First-principles data

With r2SCAN, we obtain for an O atom (bonded to 2 Ga and 1 Zn; to 2 Ga and 2 Zn without the defect; 2.26 Å from the defect) at an O vacancy holding two H (charge +2; as one H on metal and a hydroxyl; the missing O was bonded to 1 Ga and 3 Zn; nearest metals Ga at 1.9 Å, Zn at 1.9 Å, Zn at 2.1 Å, Zn at 2.8 Å and Zn at 3.3 Å) in amorphous Ga-Zn-O with Ga:Zn = 1:2 (remark: such values missed their lab check; a learned potential made the glass; the sign means little, as η is near 1) a ¹⁷O C_Q of 3.65 MHz and a quadrupole asymmetry parameter η of 0.93.

With HSE06 on r2SCAN geometries, we obtain for an O atom (bonded to 3 In and 1 Zn; 2.74 Å from the defect) at interstitial H (charge -1; as H on metal; nearest metals In at 1.9 Å, Zn at 1.9 Å, Zn at 2.4 Å, In at 2.5 Å and Ga at 3.2 Å) in non-crystalline In–Ga–Zn oxide with [In]:[Ga]:[Zn] = 5:1:6 (remark: such values missed their lab check; a learned potential made the glass; usually not the lowest form at this charge) a ¹⁷O C_Q of 2.61 MHz.

Calculations on an O atom (bonded to 3 In and 1 Ga; 3.69 Å from the defect) at interstitial H (charge +1; as a hydroxyl; nearest metals In at 2.6 Å, Zn at 2.7 Å, In at 2.7 Å, In at 2.7 Å and In at 2.8 Å) in non-crystalline In–Ga–Zn oxide with [In]:[Ga]:[Zn] = 2:1:2 with HSE06 on r2SCAN geometries (remark: such values missed their lab check; a learned potential made the glass) yield a ¹⁷O C_Q of 3.95 MHz.

Calculations on an O atom (bonded to 2 Ga and 1 Zn; 3.54 Å from the defect) at interstitial H (charge +1; as a hydroxyl; nearest metals Zn at 2.2 Å, Zn at 2.4 Å, In at 2.5 Å, Ga at 2.7 Å and Ga at 2.8 Å) in InGaZnO4 in the amorphous state with r2SCAN (remark: such values missed their lab check; a learned potential made the glass; the sign means little, as η is near 1) yield a ¹⁷O C_Q of 3.83 MHz and a quadrupole asymmetry parameter η of 0.97.

Calculations on an O atom (bonded to 4 Ga; 3.64 Å from the defect) at interstitial H (charge -1; as a hydroxyl; nearest metals Ga at 2.4 Å, Ga at 2.4 Å, Ga at 2.8 Å, Ga at 3.2 Å and Ga at 3.4 Å) in Ga2O3 in the amorphous state with LAK on r2SCAN geometries (remark: such values missed their lab check; a learned potential made the glass; metals trap two of the electrons, and in HSE06 such forms are almost never as stable as charge +1; includes a lasting rearrangement of the glass) yield a ¹⁷O C_Q of 3.03 MHz.

With HSE06 on r2SCAN geometries, we obtain for an O atom (bonded to 3 Ga; 2.50 Å from the defect) at an O vacancy holding two H (charge 0; as two H on metals; the missing O was bonded to 1 In and 2 Ga; nearest metals Ga at 1.8 Å, In at 2.1 Å, Ga at 2.9 Å, Ga at 3.0 Å and Ga at 3.3 Å) in amorphous In-Ga-O with In:Ga = 1:1 (remark: such values missed their lab check; a learned potential made the glass; includes a lasting rearrangement of the glass) a ¹⁷O C_Q of 4.84 MHz.

Calculations on an O atom (bonded to 1 In, 1 Ga and 1 Zn; 2.83 Å from the defect) at an O vacancy holding two H (charge 0; as two H on metals; the missing O was bonded to 1 In, 2 Ga and 1 Zn; nearest metals Ga at 1.8 Å, Ga at 2.1 Å, In at 2.1 Å, Zn at 2.6 Å and Zn at 3.6 Å) in non-crystalline In–Ga–Zn oxide with [In]:[Ga]:[Zn] = 1:2:1 with r2SCAN (remark: such values missed their lab check; a learned potential made the glass) yield a ¹⁷O C_Q of 4.79 MHz and a quadrupole asymmetry parameter η of 0.48.

Calculations on an O atom (bonded to 3 In; to 4 In without the defect; 2.72 Å from the defect) at interstitial H (charge -1; as a hydroxyl; nearest metals In at 2.6 Å, In at 2.7 Å, In at 2.7 Å, In at 2.8 Å and In at 2.9 Å) in amorphous In2O3 with LAK on r2SCAN geometries (remark: such values missed their lab check; a learned potential made the glass; it may ionize in a larger cell; metals trap two of the electrons, and in HSE06 such forms are almost never as stable as charge +1) yield a ¹⁷O C_Q of 3.47 MHz.

Calculations on an O atom (bonded to 1 In and 2 Zn at 1.87 to 2.15 Å) in amorphous In-Ga-Zn oxide (In:Ga:Zn = 5:1:3) (defect-free, quenched sample 2) with r2SCAN (remark: such values missed their lab check; a learned potential made the glass) yield a ¹⁷O C_Q of 2.62 MHz and a quadrupole asymmetry parameter η of 0.46.

Calculations on an O atom (bonded to 4 Zn; 3.22 Å from the defect) at interstitial H (charge +1; as a hydroxyl; nearest metals Zn at 2.2 Å, Zn at 2.5 Å, Zn at 2.5 Å, In at 2.7 Å and Zn at 3.1 Å) in non-crystalline In–Ga–Zn oxide with [In]:[Ga]:[Zn] = 1:1:2 with HSE06 on r2SCAN geometries (remark: such values missed their lab check; a learned potential made the glass) yield a ¹⁷O C_Q of -2.59 MHz.

With r2SCAN, we obtain for an O atom (bonded to 4 In at 2.20 to 2.40 Å) in non-crystalline In–Ga–Zn oxide with [In]:[Ga]:[Zn] = 4:2:3 (undefected host, quenched structure no. 3) (remark: such values missed their lab check; a learned potential made the glass) a ¹⁷O C_Q of -2.49 MHz and a quadrupole asymmetry parameter η of 0.56.

Calculations on an O atom (bonded to 1 In and 3 Zn; 2.73 Å from the defect) at an O vacancy holding one H (charge -1; as H on metal; the missing O was bonded to 1 Ga and 3 Zn; nearest metals Zn at 1.4 Å, Zn at 1.4 Å, Zn at 1.6 Å, Zn at 3.4 Å and Zn at 3.4 Å) in non-crystalline In–Ga–Zn oxide with [In]:[Ga]:[Zn] = 1:3:6 with HSE06 on r2SCAN geometries (remark: such values missed their lab check; a learned potential made the glass; metals trap two of the electrons, and in HSE06 such forms are almost never as stable as charge +1) yield a ¹⁷O C_Q of 2.41 MHz.